BAs (110)–Gd interface / r2SCAN with HSE06 band edges (remark: this method failed a lab check: a barrier's change between two contacts on one III–V crystal; this method failed a lab check: a barrier's change between two nitrides or other such compounds on Si or Ge; 4f levels left out) / electron injection barrier 1.41 eV / hole injection barrier 0.349 eV
rhombohedral ReW9 in No. 166 / r2SCAN+rVV10 / work of adhesion to the MgO(001) surface from r2SCAN with the rVV10 van der Waals correction 1.44 J m⁻² / r2SCAN+rVV10 interface energy with MgO(001) 3.69 J m⁻² / wetting ratio with the (001) surface of MgO calculated using r2SCAN with rVV10 nonlocal correlation 0.19
Ba3Au on amorphous HfO2 / r2SCAN with HSE06 band edges (remark: a learned potential made the glass; doubtful) / hole injection barrier 4.62 eV
graphite contact to SnS monolayer / r2SCAN+rVV10 / rigid work of separation 0.293 J m⁻² / monolayer–substrate separation 3.46 Å / work function Φ of the contact 4.53 eV / change in E_vac after adding the 2D layer 0.259 eV
tetragonal BaCdFP in No. 129 / hybrid DFT (HSE06) (remark: or more) / HSE06 hole effective mass along the heaviest direction 50 m₀
Cmce KO(110) on P63mc BeO(11-20) / r2SCAN+rVV10 / separation work 0.717 J m⁻² / d_min (film–substrate) 1.64 Å / interfacial dipole -2.32 eV
tetragonal CoTi2W in No. 123, partner: MgO(001) / r2SCAN+rVV10 / work of adhesion to the MgO(001) surface from r2SCAN with the rVV10 van der Waals correction 2.50 J m⁻²
P63mc ZnO(11-20) on Fd-3m Si(100) / r2SCAN+rVV10 with HSE06 band edges / valence band offset of ZnO with respect to Si -2.11 eV / conduction band offset of ZnO with respect to Si -0.708 eV; vs experiment: the interface of ZnO with Si: valence band offset 3.37 eV (Si's edge is the higher, film, B-doped hydrogenated microcrystalline Si on Al-doped ZnO, corrected for band bending, hard X-ray photoelectron spectroscopy)
Fm-3m NiSi2(110) on Pm-3m BaSnO3(100) / r2SCAN+rVV10 with HSE06 band edges (remark: this method failed a lab check: a barrier's change between two metals on one substrate) / electron injection barrier -0.0414 eV / hole injection barrier 2.63 eV
Mo (110) coating on CaTiO3 (100) / r2SCAN+rVV10 (remark: this method failed a lab check: a work of adhesion's change between two substrates) / ideal work of separation (W_sep) 2.03 J m⁻² / work of adhesion (capped at twice the metal surface energy) 2.03 J m⁻² / equilibrium wetting angle θeq 113 deg
t-ZrO2 (001)/orthorhombic MgSiN2 (010) interface / r2SCAN+rVV10 / separation work 3.20 J m⁻² / d_min (film–substrate) 1.66 Å / interfacial dipole 1.02 eV
tetragonal FLaRuSi in No. 129 / DFT (r2SCAN) / shear elastic modulus 61 GPa / tensile modulus 155 GPa